Na₂AlBSe₄ [I4̄]
functional: SevenNet-l3i5 (machine-learned potential)
volume: 24.0 Å³ per atom

Y₃SbO₆ [R3̄]
functional: GGA-PBEsol
volume: 14.9 Å³ per atom

Sr2ZrAu3Sb4 [P-4m2]
functional: GGA-PBEsol
volume: 25.5 Å³ per atom

WSbBi [I4/mmm]
functional: r2SCAN+rVV10
volume: 25.7 Å³ per atom

In₂SbAs [P4̄m2], -0.5% uniaxial strain along [110]
functional: r²SCAN
volume: 31.8 Å³ per atom

Ga₄AlInN₆ [R3], -1% biaxial strain in the (11-20) plane
functional: r²SCAN
volume: 11.7 Å³ per atom

TaW₂S₂Se₄ [P3m1], at 1 GPa
functional: HSE06+D3(BJ)
volume: 18.9 Å³ per atom

LaYIn2O6 [P4/mmm]
functional: mBEEF
volume: 14.0 Å³ per atom

Ti₂TaC [P6₃/mmc]
functional: rev-vdW-DF2
volume: 14.2 Å³ per atom

Sr₆SiGeO₂ [P4/mmm]
functional: r²SCAN
volume: 25.7 Å³ per atom

WNb₁₀ [C2/m]
functional: PET-OMat-S (machine-learned potential)
volume: 18.1 Å³ per atom

Ta₄CoNi [Cmme]
functional: EAM (force field)
volume: 15.6 Å³ per atom